| Compound | Case | Theory | Remark | Distance from the attacked Al to the leaving O [Å] | Distance from the attacked Al to the molecule's S [Å] | Distance from the molecule's S to the transferred H [Å] | Distance from the leaving O to the transferred H [Å] |
|---|---|---|---|---|---|---|---|
| a-LaAlO3 | reaction Al-O + H2S → Al-SH + H-O of one molecule with one Al-O bond, at one 1.8 Å bond picked for a low transition state and for a low product, with the attacked Al bonded to 4 O, and the leaving O to 1 Al and 2 La at angles of 105° and 107° to the bond, in the product | r²SCAN+rVV10 | a learned potential made the glass; other bonds change too; the molecule falls apart with no barrier; the attacked bond doesn't fully break | 1.83 | 2.88 | 2.02 | 0.99 |